* Si-Si oxidation in the Si(OH)3-SiH3 silicon cluster model by H2O2(aq), stepwise oxidative pathway, 1 M etchant, 6 added explicit waters: LC-ωPBE-D3(BJ)/SMD//B3LYP-D4 (remark: this method missed its lab check; in ωB97M-V/SMD it lies below a neighboring minimum, so is no barrier from that side) relative Gibbs energy of TS1 (Si-O bond forming and H transfer, 25 °C, separated reactants taken as zero) 71.2 kJ/mol
* copper (Fm-3m), freestanding 0.76-nm-thick (110)-oriented thin film, 6-atomic-layer slab, ordered Cl adsorption on the top side at a coverage of 5.5 × 10¹⁴ atoms/cm², conduction along [1-10] at 300 K: DFT (r2SCAN) (remark: not checked against measurements) width-normalized ballistic conductance 8.20 G₀/nm, Sharvin conductance per unit cross section G_Sh/A 0.838 ×10¹⁵ S/m², bulk-normalized ballistic conductance per area 0.713, conductivity ratio σ/σ_bulk assuming equal, constant relaxation times 0.550, ballistic conductance normalized to the clean-film value in the same crystallographic direction 0.630
* gas-phase oxidative addition Ru(C2H5)Cp(CO) + NH3 → RuH(C2H5)(NH2)Cp(CO): r²SCAN-D4//ωB97X-D3(BJ) (remark: the same calculation in ωB97M-V missed its lab check on activation energies) H(TS) − H(separated reactants) at 298 K on the singlet (S = 0) surface 76.8 kJ/mol
* the gas-phase dissociative ionization e⁻ + Me2CO → CH3C(O)CH2 + H⁺ + 2 e⁻, parent molecule: acetone: B2GP-PLYP-D3(BJ)//ωB97X-D3(BJ) (remark: this method's mean absolute error is over its lab check's limit) thermochemical threshold at 0 K 17.62 eV
* gas-phase reaction WOF4 + NH3 → WOF3(NH2) + HF: PBE0-D3(BJ) imaginary frequency of the transition state (absolute value) 321 cm⁻¹, length of the N-H bond being cleaved at the first-order saddle point 1.492 Å, length of the W-F bond being cleaved at the first-order saddle point 2.252 Å, F-H distance of the forming bond at the TS 1.031 Å, W-N distance of the forming bond at the TS 2.023 Å
* monoclinic HfO2 (P21/c), Rh on Hf's site, net spin 1 μB at charge -2 and 0 μB at charge -3, in a metastable form at charge -2: hybrid DFT (HSE06) (remark: such energies were too low in their lab check) vertical photoluminescence energy for electron capture at charge -2 0.62 eV, optical ionization energy (vertical) for electron detrapping from charge -3 2.50 eV
* α-quartz silica (P3221), point defect V_Si, net magnetization 0 μB (q = 0), 1 μB (q = -1), metastable geometry for q = 0: DFT (r2SCAN) (remark: may be a broken-symmetry spin state; one charge is never the lowest (negative U); such energies were too low in their lab check) vertical photoluminescence energy for electron capture at charge 0 2.94 eV, optical ionization energy (vertical) for electron detrapping from charge -1 5.58 eV, E_em for hole capture at q = -1 (vertical, if radiative) 1.03 eV, vertical optical ionization energy, hole to the valence band, initial charge state 0 3.67 eV
* TiO2 in the rutile structure with Al on 2 of the Ti sites and 1 O site left vacant in 8 formula units, lowest arrangement found, (101) film at 0% biaxial strain, space group Cm, the ideal rutile cell's axes: DFT (PBEsol) (remark: the same calculation in PBEsol on the r2SCAN+rVV10 structure missed its lab check) high-frequency dielectric constant along a 5.50, electronic dielectric constant ε_∞ along b 5.51, c-axis electronic dielectric constant 6.46
* an extra Mo atom in amorphous W39Si23N38, relaxed from the largest voids, mean over sites: DFT (r2SCAN) (remark: a learned potential made the glass) Bader charge of Mo at the transition state of the easiest hop 0.89 e, V_Bader(Mo) at the lowest-barrier saddle point 15.1 Å³, atomic magnetic moment of Mo at the saddle of the minimum-barrier hop 0.0 μ_B, Mo nearest-neighbor distance in the transition state of the easiest hop 2.06 Å
* 4H-SiC (P63mc), Te on C's site, on the 2a site with 4 Si neighbours at a mean 1.89 Å, with the pure elements as reservoirs: rev-vdW-DF2 with HSE06 band edges (remark: a lower state may be missing; not converged with the cell's size; not checked against measurements) defect formation energy at mid-gap 6.89 eV, most stable charge state with the Fermi level at midgap 2 e
* clean cobalt (0001) surface, reaction SiMe3* → SiMe2* + Me* (further dissociation; following SiMe3(NMe2) → SiMe3* + NMe2*; the grafted Si is bonded to three Co of the surface), 0.84 nm² slab cell: r²SCAN+rVV10 transition-state interatomic distance of the Si–C bond broken in the reaction 2.26 Å, lower bound on the imaginary vibrational wavenumber of the transition state 209 cm⁻¹
* Rh_3 on clean RuO2(110), lowest-energy geometry found, no chemical reaction with the support: DFT (PBEsol) (remark: the same calculation in r2SCAN+rVV10 missed its lab check; the slab's magnetism may be an artefact; its magnetic state differs between methods) energy per atom above the bulk-metal reference 1.89 eV, per-atom atomisation energy of the adsorbed cluster into gas-phase atoms, leaving the clean slab 4.79 eV